formula, space group, system, functional, energy of formation [eV]
Al2HfSc9, P4/mmm, "neutral scandium-on-aluminum antisite defect, relative to the pure elements, supercell of 24 atoms", SevenNet-0 (machine-learned potential), 1.24